Computed values

amorphous Ga-Zn oxide (Ga:Zn = 2:1), Zn atom (bonded to 4 O at 1.90 to 2.09 Å), defect-free, quenched sample 8 by r2SCAN meta-GGA (remark: such values missed their lab check; a learned potential made the glass) -> quadrupole coupling C_Q of ⁶⁷Zn 25.3 MHz, field-gradient asymmetry η 0.83
a-InGaZnO (In:Ga:Zn = 1:4:1), Zn atom (bonded to 5 O; 3.99 Å from the defect) at interstitial H (charge +1; as a hydroxyl; nearest metals Ga at 2.5 Å, Ga at 2.6 Å, Ga at 2.6 Å, Ga at 3.1 Å and Ga at 3.2 Å) by LAK on r2SCAN geometries (remark: such values missed their lab check; a learned potential made the glass) -> quadrupole coupling C_Q of ⁶⁷Zn 15.4 MHz
amorphous In-Ga-Zn oxide (In:Ga:Zn = 3:1:1), Zn atom (bonded to 4 O; 3.51 Å from the defect) at interstitial H (charge +1; as a hydroxyl; nearest metals In at 2.6 Å, Ga at 2.7 Å, In at 2.7 Å, In at 2.9 Å and In at 3.0 Å) by HSE06 on r2SCAN geometries (remark: such values missed their lab check; a learned potential made the glass; the sign means little, as η is near 1) -> quadrupole coupling C_Q of ⁶⁷Zn -27.5 MHz
a-InGaZnO (In:Ga:Zn = 1:1:4), Zn atom (bonded to 4 O; 2.36 Å from the defect) at an O vacancy holding one H (charge -1; as H on metal; the missing O was bonded to 1 In and 2 Zn; nearest metals Zn at 1.6 Å, Zn at 1.8 Å, In at 1.8 Å, In at 2.8 Å and Zn at 2.8 Å) by LAK on r2SCAN geometries (remark: such values missed their lab check; a learned potential made the glass; metals trap two of the electrons, and in HSE06 such forms are almost never as stable as charge +1) -> quadrupole coupling C_Q of ⁶⁷Zn -31.5 MHz